DFT results

Ag1 Ga1 Y2 (space group P4/mmm, #123) by PET-OMat-S (machine-learned potential) -> wavenumber of the lowest-lying optical phonon at the Brillouin zone centre (negative if imaginary) 89.85 cm⁻¹
C1 Ga2 O1 (space group P3m1, #156) by DFT-PBE -> density of states within about 0.2 eV of the Fermi energy 0.131 states/eV per atom
Cr1 N2 Zr1 (space group P-6m2, #187) by DFT-PBEsol -> average Fermi velocity 1.735 10⁵ m/s
Na1 Pt2 S3 (space group R-3m, #166) by MACE-MPA-0 (machine-learned potential) -> K0 41 GPa